| crystal | symmetry | lab value | theory | result |
|---|---|---|---|---|
| Y2PdSi | No. 38 | - | r²SCAN | density of states at the Fermi level 0.45 per eV per atom |
| BaRhZn2 | No. 160 | - | r²SCAN | partial DOS of Ba 5d states at E_F per eV and Ba atom 0.53; partial DOS of Rh 4d states at E_F per eV and Rh atom 0.50; partial DOS of Zn 3d states at E_F per eV and Zn atom 0.011 |
| Tl2CuPaSe4 | P2/m | - | r2SCAN+rVV10 | CBM effective mass 1.70 m_e |
| HfIn2 | No. 62 | - | r²SCAN | real part of the dielectric function at 633 nm 5.3; optical dielectric constant (imaginary part, 633 nm) 24 |
| C7H9ClO3 | P21 | - | r2SCAN+rVV10 | formation energy -0.37 eV atom⁻¹ |
| Mg2GaSbN4 | Pmn21 | - | r²SCAN | CBM effective mass 0.21 m_e |
| In2Te5(II) | No. 15 | - | HSE06 | calculated smallest direct gap 1.58 eV; calculated E_g (with SOC) 1.31 eV |
| Ti4Nb3In | No. 123 | - | r²SCAN | Ti 3d orbital occupancy per atom 2.8; occupied Ti 3d band center relative to the Fermi level -1.22 eV; Nb 4d orbital occupancy per atom 4.5; occupied Nb 4d band center relative to the Fermi level -1.47 eV; In 5s orbital occupancy per atom 1.1; occupied In 5s band center relative to the Fermi level -6.37 eV |
| CaY2Co | No. 12 | - | r²SCAN | average volume per atom 29.1 Å³ per atom |
| TlI-type AgCl | No. 63 | AgCl (Fm-3m): bulk modulus = 44.5 GPa (single crystal, 260 K, from single-crystal elastic constants) | r²SCAN | linear pressure coefficient of E_g 25.8 meV/GPa; calculated derivative of the band gap with respect to ln V -1.16 eV; calculated hydrostatic deformation potential of the lowest direct gap (dE/d ln V) 1.23 eV; bulk modulus B 44.8 GPa |
| Ra2CeUO6 | No. 225 | - | r2SCAN+U | average volume per atom 18.2 Å³ per atom |
| Ra4US6 | No. 167 | - | r2SCAN+rVV10 | modulus of the U atomic spin moment with SO coupling 1.80 μ_B; total spin magnetic moment with spin-orbit coupling 1.90 μB per formula unit |
| Pb(SeO3)2 | No. 14 | - | r²SCAN | r2SCAN gap without SOC 1.88 eV |
| Y2RhSb | No. 11 | - | r²SCAN | C44 46.7 GPa; C55 34.9 GPa; C66 54.5 GPa; C15 -10.9 GPa; C25 -0.8 GPa; C35 10.5 GPa |
| SrCaPd2 | No. 38 | - | r²SCAN | ε_2^inter(0.5 eV) 34; ε_2^inter(0.75 eV) 32; ε_2^inter(1 eV) 35; ε_2^inter(1.25 eV) 26; ε_2^inter(1.5 eV) 19; ε_2^inter(2 eV) 12 |
| Li2Cu2UTe4 | No. 12 | - | r2SCAN+rVV10 | formation energy -0.71 eV atom⁻¹ |
| ThNiSi | No. 109 | - | r²SCAN | EFG tensor eigenvalue V_zz for Th -14.2 ×10²¹ V/m²; η_Q(Th) 0.11; Th quadrupolar coupling constant C_Q (absolute value) 1065 MHz; highest Th NQR frequency 319 MHz; EFG tensor eigenvalue V_zz for Ni 7.74 ×10²¹ V/m²; η_Q(Ni) 0.04 |
| LiTlPbI4 | No. 11 | - | r2SCAN+rVV10 | I 5p orbital occupancy per atom 5.4; band center ε_5p − E_VBM of occupied I states -1.31 eV |
| Y2RhGe | No. 11 | - | r²SCAN | mean Y Bader volume 16.4 Å^3; mean Rh Bader volume 28.5 Å^3; mean Ge Bader volume 28.1 Å^3 |
| Y5CuAu4 | No. 123 | - | r²SCAN | partial DOS of Y 4d states at E_F per eV and Y atom 0.63; partial DOS of Cu 3d states at E_F per eV and Cu atom 0.096; partial DOS of Au 5d states at E_F per eV and Au atom 0.073 |
| La3PdGa10 | Pmmm | - | r²SCAN | ε_2^inter(0.5 eV) 39; ε_2^inter(0.75 eV) 37; ε_2^inter(1 eV) 37; ε_2^inter(1.25 eV) 33; ε_2^inter(1.5 eV) 27; ε_2^inter(2 eV) 22 |
| BaPt2In | No. 166 | - | r²SCAN | average Bader charge of Ba 1.34 e; average Bader charge of Pt -0.98 e; average Bader charge of In 0.62 e |
| Na2TlSnBr6 | R3 | - | HSE06 | calculated energy band gap 0.62 eV |
| V6SiC4 | No. 63 | - | r²SCAN | reflectivity (450 nm) 47 %; reflectivity (550 nm) 50 %; reflectivity (633 nm) 53 %; reflectivity (650 nm) 54 % |
| V2PtGa | P4/mmm | - | r²SCAN | average Bader charge of V 0.86 e; average Bader charge of Pt -1.67 e; average Bader charge of Ga -0.05 e |
| BaNb3S6 | No. 193 | - | r²SCAN | density of states at the Fermi level 0.37 per eV per atom |
| TaNi6Al | No. 194 | - | r²SCAN | EFG tensor eigenvalue V_zz for Ta -4.49 ×10²¹ V/m²; η_Q(Ta) 0.00; Ta quadrupolar coupling constant C_Q (absolute value) 345 MHz; highest Ta NQR frequency 73.8 MHz; EFG tensor eigenvalue V_zz for Al -0.03 ×10²¹ V/m² |
| RbCo2F6 | No. 12 | - | r2SCAN+U | effective mass of holes in the b direction 2.7 m_e |
| Hf2RuAu3 | P4mm | - | r²SCAN | optical absorption per unit volume of a small spherical particle in water between 400 and 700 nm 8.0 μm²/μm³; optical absorption per unit volume of a small spherical particle in water between 700 and 1350 nm 4.4 μm²/μm³ |
| Rb2Si2S5 | C2/c | - | r2SCAN+rVV10 | linear pressure coefficient of E_g -30.3 meV/GPa; calculated derivative of the band gap with respect to ln V 0.52 eV; calculated hydrostatic deformation potential of the lowest direct gap (dE/d ln V) 0.52 eV; bulk modulus B 17.3 GPa |
| C8H6Cl2LiN2O5 | P-1 | - | r2SCAN+rVV10 | E above hull 311 meV/atom; cohesive energy 4.86 eV atom⁻¹; density 1.72 g/cc |
| KNa2MnS4 | I-42m | - | r2SCAN+rVV10 | m_e* (∥ ab) 2.2 m_e; electron effective mass along the c axis 4.2 m_e |